Calculated properties

Crystal, Symmetry, Method, Shear modulus (Hill average) [GPa], Young's modulus (Hill average) [GPa], Highest zone-centre vibration of the computed cell [cm⁻¹], Poisson's ratio (Hill average)
In4Te3S, Pm, MACE-MPA-0+D3(BJ) (machine-learned potential), 9.12, 23.28, 241.0, 0.276